First-principles data

Compound; Symmetry; Case; Functional; Result
monoclinic Co₆ScTi₅; #12; Ti-site Zr (Zr_Ti) (site 2 of 3), substitution level 1/10; r2SCAN meta-GGA; "density of states within about 0.4 eV of the Fermi level 0.534 states/eV per atom; spin polarisation near the Fermi level 59.13 %; largest spin moment on one atom 1.391 μB"
Ti3Mo2Al; P4/mmm; neutral N interstitial, 24-atom cell; HSE06 hybrid DFT; density of states within about 0.4 eV of the Fermi level 0.656 states/eV per atom